At the PBEsol on r²SCAN geometries level, the model's 9 N atoms bonded to five Ti and one Ta in the electrode in a stack of Ta2O5 (amorphous) contacted on both sides by TiN(001) (remark: atoms' shifts narrowly missed their lab check; one small model of the interface) shows an average N 1s core-level shift in the initial-state approximation, relative to the mean binding energy inside the electrode of 0.20 eV, a lower end of the range of initial-state N 1s XPS shifts relative to the mean line within the electrode of -0.01 eV and a maximum initial-state ΔE_B(N 1s) relative to the mean E_B inside the electrode of 0.41 eV.